formula, system, functional, remark, solution energy with NH3 consumed and H2O released [eV per N]
a free-standing (111) film of 6 cation layers cut from monoclinic (P21/c) ZrO2, "bare, doped with 2 N for O and 1 O vacancy per 49 Å² cell, dopants in the second cation layer", one-shot HSE06 on r2SCAN+rVV10 orbitals and geometries, not checked against measurements; includes a lasting rearrangement of the host; includes a move of the O vacancy to the surface, 2.580